DFT results

- CaLa<sub>2</sub>TiO<sub>6</sub> (P2<sub>1</sub>/c): DFT (r2SCAN) E<sub>form</sub> -3.58 eV per atom
- CsTl<sub>4</sub>F<sub>5</sub> (Cmcm): DFT (r2SCAN) E<sub>form</sub> -2.03 eV per atom
- LuMgBC<sub>2</sub> (R3m): DFT (r2SCAN) E<sub>form</sub> -0.32 eV per atom
- Tl<sub>2</sub>SiTe<sub>3</sub> (P-1): r2SCAN+rVV10 E<sub>form</sub> -0.24 eV per atom
- Ta<sub>4</sub>CN<sub>3</sub> (Pm-3m): DFT (r2SCAN) E<sub>form</sub> -0.91 eV per atom
- TiAu2Zn (Fm-3m): DFT (r2SCAN) E<sub>form</sub> -0.38 eV per atom
- Lu<sub>3</sub>Ta<sub>2</sub>O<sub>9</sub>(OH) (Pc): r2SCANh E<sub>form</sub> -3.33 eV per atom
- MgTi2CrPd2 (P4/mmm): DFT (r2SCAN) E<sub>form</sub> -0.45 eV per atom
- LiTcIr<sub>2</sub> (P-6m2): DFT (r2SCAN) E<sub>form</sub> -0.21 eV per atom
- lead iodide (Cmce): DFT (PBE) E<sub>form</sub> -0.67 eV per atom [measured: PbI2 (CdI2 type, P-3m1): formation enthalpy = -41.85 kcal/mol (298 K)]
- B<sub>3</sub>O<sub>4</sub>F (Cmc2<sub>1</sub>): r2SCAN+rVV10 E<sub>form</sub> -2.62 eV per atom
- Ti2VIr (Fm-3m): DFT (PBE) E<sub>form</sub> -0.55 eV per atom